Calculated properties

IrCoAl2 (P4/mmm) by HSE06 → density of states within about 0.2 eV of the Fermi level 0.182 states/eV per atom, spin polarisation near the Fermi level 22.55 %, largest spin moment on one atom 0.895 μB
ZrAgAl (P-62m) by LDA+SOC → density of states within about 0.2 eV of the Fermi level 0.414 states/eV per atom
MoLiPO (Pmma, no. 51), (100) biaxial strain, ε = +1.2% by r2SCAN → density of states within about 0.2 eV of the Fermi level 0.597 states/eV per atom, energy relative to the unstrained cell 1.715 meV/atom, mean in-plane stress, positive in tension 1.981 GPa
Al3SbAs2 (P-3m1, no. 164) by WC → density of states within about 0.2 eV of the Fermi level 0.335 states/eV per atom